DFT results

1. BrCaO (C2/m, No. 12), sheet, 2-layer slab: DFT (PBEsol) electron affinity 4.4 eV